Simulation summary

Q: What does r2SCAN give for Sr₂Ru₄Si₂AsP [Amm2] (-3% uniaxial strain along [010]) (remark: doubtful)?
A: The energy relative to the unstrained cell is 13.43 meV/atom.

Q: What does PET-MAD-S 1.6 (machine-learned potential) give for Pb₄Se₂STe [Cm] (+1% uniaxial strain along [001])?
A: The energy relative to the unstrained cell is 0.386 meV/atom and the uniaxial stress, positive in tension is 0.403 GPa.

Q: What does Buckingham (force field) give for TiO₂-II (-0.5% biaxial strain in the (001) plane)?
A: The energy relative to the unstrained cell is 0.629 meV/atom and the mean in-plane stress, positive in tension is -2.050 GPa.

Q: What does PET-OMAD-S (machine-learned potential) give for Hf2Ti2O [P4/mmm] (-1% uniaxial strain along [110])?
A: The energy relative to the unstrained cell is 0.792 meV/atom and the uniaxial stress, positive in tension is -1.709 GPa.